* Cl interstitial in low-density amorphous InGaZnO₄ (4.75 g/cm³), site where it sits as a chloride ion in charge state -1, Cl bonded to Zn at 2.42 Å and In at 2.66 Å, E_F at the CBM, relative to ½Cl₂: hybrid DFT (HSE06) (remark: a learned potential made the glass; not checked against measurements; one site in one model; includes a lasting rearrangement of the glass) defect formation energy E^f[X^q] for q = -1 -1.74 eV
* Zr(CH3NCH2) adsorbed on Al-terminated D023-ZrAl3(110): rev-vdW-DF2 (remark: this method missed its lab check) reaction energy to form it from solid zirconium and gaseous CH₄, NH₃ and H₂ 1.35 eV
* Cl_O defect in a-In-Ga-O (In/Ga = 3/1), O site, host d(O–In) = 2.15, 2.16, 2.17, 2.21 Å, E_F = E_CBM, μ = ½E(Cl₂) and ½E(O₂): hybrid DFT (HSE06) (remark: a learned potential made the glass; not checked against measurements; one site in one model; includes a lasting rearrangement of the glass) defect formation energy E^f[X^q] for q = +1 1.87 eV
* SiH3 adsorbed on Si-terminated MnP-type RhSi(011) (axes b < a < c) precovered with 20.2 Rh per nm², 1.58 nm² cell: RPBE//rev-vdW-DF2 (remark: the same calculation in rev-vdW-DF2 missed its lab check on clean surfaces) formation energy ΔE_f with respect to gaseous SiH₄ and H₂ -2.02 eV
* O vacancy close to the GaN(0001)/HfO₂ interface, 3.7 Å inside the a-HfO₂ layer, measured from interface 1 with the Ga-face (0001) of GaN, site bonded to 3 Hf atoms, with the Fermi level at the GaN VBM and the O₂ molecule as the chemical-potential reference: DFT (r2SCAN) (remark: one site in one model; not checked against measurements) E^f (q = 0) 6.48 eV
* V_Ga near the SiO₂/GaN interface on the polar faces of GaN, 6.0 Å from interface 1 on the GaN side, GaN (0001) (Ga face) meets SiO₂, 4 N bonded site, E_F − E_VBM(GaN) = 0, elemental reference α-Ga: DFT (r2SCAN) (remark: one site in one model; the defect moves or rebonds away from this site; not converged with the cell's size; an unsure charge correction; not checked against measurements) E^f (q = +4) 6.64 eV, E^f (q = +3) 6.33 eV
* CH₃CHI adsorbed on Ir(111) with an F precoverage of 11.6 nm⁻², A = 1.03 nm²: RPBE//rev-vdW-DF2 (remark: the same calculation in rev-vdW-DF2 missed its lab check on clean surfaces) formation energy w.r.t. CH₄(g) + HI(g) + H₂(g) 1.23 eV
* CH₃CHI adsorbed on the (111) face of rhodium with an existing adlayer of 1.9 EtCp/nm², A = 1.57 nm²: RPBE//rev-vdW-DF2 (remark: the same calculation in rev-vdW-DF2 missed its lab check on clean surfaces) formation energy w.r.t. CH₄(g) + HI(g) + H₂(g) 2.50 eV
* interstitial O near the interface of amorphous HfO2 on amorphous InGaZnO4, 1.1 Å into the amorphous HfO2 from interface 2, bonded to 1 Hf + 1 O + 1 Zn at charge +2, bonded to 3 Hf at charge -2, Fermi level at the VBM of amorphous InGaZnO4, against O2 molecules: HISS (remark: one site in one model; not checked against measurements) E^f (q = 0) 0.94 eV, E^f (q = -1) 4.40 eV, E^f (q = -2) 6.76 eV
* interstitial O near the interface of amorphous HfO2 on amorphous Al2O3, 3.1 Å into the amorphous HfO2 from interface 1, bonded to 2 Hf + 1 O at charge +2, bonded to 3 Hf at charge -2, Fermi level at the VBM of amorphous HfO2, against O2 molecules: HISS (remark: one site in one model; not checked against measurements) E^f (q = +1) -0.35 eV
* O vacancy close to the In₀.₅Ga₀.₅As(110)/Al₂O₃ interface, 0.3 Å into the amorphous Al2O3 from interface 1, the upper (110) face of In0.5Ga0.5As against Al2O3, at a site bonded to 2 Al + 1 Ga, Fermi level at the VBM of In0.5Ga0.5As, against O2 molecules: DFT (r2SCAN) (remark: one site in one model; includes a wider rearrangement of the stack; the carrier is trapped on other atoms nearby; not converged with the cell's size; not checked against measurements) E^f (q = +1) 4.22 eV
* Cl_O defect in a-In-Zn-O (In/Zn = 5/1), site average, E_F at the conduction-band edge, referenced to ½Cl₂ and ½O₂: HSE06 (relaxed in HSE06) (remark: a learned potential made the glass; not checked against measurements; some sites trap no further electrons) defect formation energy E^f[X^q] for q = +1 0.76 eV
* V_Si near the SiO₂/Si(111) interface, interface 2, 3.8 Å deep in Si, site with Si coordination number 4, μ_e at the VBM of Si, Si as the atomic reservoir: hybrid DFT (HSE06) (remark: one site in one model; a nearby site is lower; a lower state of another sort isn't counted; not checked against measurements) E^f (q = +1) 3.96 eV, E^f (q = -1) 4.79 eV
* Cp adsorbed on Si-terminated Mo5Si3(110): r²SCAN+rVV10//rev-vdW-DF2 (remark: the same calculation in rev-vdW-DF2 missed its lab check) formation energy ΔE_f with respect to gaseous CH₄ and H₂ 5.90 eV
* SiH₂I_ad on the NiSi(111) facet terminated by both Ni and Si and already bearing CO at a surface density of 8.6 nm⁻², A = 1.16 nm²: r²SCAN+rVV10//rev-vdW-DF2 (remark: the same calculation in rev-vdW-DF2 missed its lab check on clean surfaces; the surface itself rearranges; the layer rearranges into a higher form than its reference, and a lower one may exist) formation energy w.r.t. SiH₄(g) + HI(g) + H₂(g) -1.01 eV, adsorption energy difference from the bare surface (positive if weaker) 0.94 eV
* Ru(cyclo[CH2CHCHCHCHCH])(CO)3 adsorbed on Al/Ru-terminated RuAl(110): rev-vdW-DF2 (remark: this method missed its lab check; a ligand is bound by another atom than usual) reaction energy to form it from solid ruthenium and gaseous CH₄, H₂O and H₂ 8.54 eV
* Ni(CH3CH(CH3)NC(CH3)NC(CH3)CH3) adsorbed on Al-terminated NiAl(100): rev-vdW-DF2 (remark: this method missed its lab check) reaction energy to form it from solid nickel and gaseous CH₄, NH₃ and H₂ 4.39 eV
* oxygen vacancy near the interface between nitrided SiO₂ and the polar faces of 4H-SiC, 5.4 Å into the amorphous SiO2 from interface 2, the C face, (000-1), of 4H-SiC against nitrided SiO2, at a site bonded to 2 Si, Fermi level at the VBM of 4H-SiC, against O2 molecules: HISS (remark: one site in one model; the carrier is trapped on other atoms nearby; its rebonding leaves an atom further out short of a bond; not checked against measurements) E^f (q = +1) 4.20 eV
* an O vacancy near the interface of amorphous La2O3 on amorphous HfO2, 4.9 Å into the amorphous La2O3 from interface 1, at a site bonded to 4 La, Fermi level at the VBM of amorphous La2O3, against O2 molecules: DFT (r2SCAN) (remark: one site in one model; not checked against measurements) E^f (q = -1) 9.60 eV, E^f (q = -2) 13.42 eV
* interstitial H near the interface of orthorhombic Hf0.5Zr0.5O2(100) on amorphous Al2O3, 0.9 Å into the orthorhombic Hf0.5Zr0.5O2 from interface 2, bonded to 1 O at charge +1, bonded to 1 Al + 1 Hf + 1 Zr at charge -1, Fermi level at the VBM of orthorhombic Hf0.5Zr0.5O2, against H2 molecules: hybrid DFT (HSE06) (remark: one site in one model; not checked against measurements) E^f (q = +1) -2.74 eV, E^f (q = -1) 4.73 eV
* O vacancy near the interface of SiO₂ on strain-relaxed Si₀.₂₅Ge₀.₇₅(001), 4.0 Å inside amorphous SiO₂ from interface 1, site coordinated by 2 Si, Fermi level at the valence band maximum of Si₀.₂₅Ge₀.₇₅, relative to O₂ molecules: hybrid DFT (HSE06) (remark: one site in one model; not converged with the cell's size; not checked against measurements) E^f (q = +2) 9.00 eV
* O interstitial near the Si(001) interface with Si₂N₂O, d = 0.6 Å into Si, interface 2, q = 0: bonded to 2 Si, q = -2: bonded to 2 Si, E_F at VBM of Si, referenced to O₂ molecules: DFT (r2SCAN) (remark: one site in one model; its rebonding leaves an atom further out short of a bond; the defect moves or rebonds away from this site; not checked against measurements) E^f (q = -2) -0.53 eV
* SiH₂I on Si-terminated NiSi₂(111) with 15.6 Ni atoms per nm² preadsorbed, A = 1.15 nm²: RPBE//rev-vdW-DF2 (remark: the same calculation in rev-vdW-DF2 missed its lab check on clean surfaces) formation energy w.r.t. SiH₄(g) + HI(g) + H₂(g) -2.02 eV, adsorption energy difference from the bare surface (positive if weaker) -1.09 eV
* F at an interstitial site in amorphous In-Ga-Zn oxide (In:Ga:Zn = 5:1:6 at. ratio), mean over 3 sites with 2 Zn around the defect's anion, Fermi level at the conduction band minimum, against ½F2: hybrid DFT (HSE06) (remark: a learned potential made the glass; not checked against measurements) defect formation energy E^f[X^q] for q = -1 -2.90 eV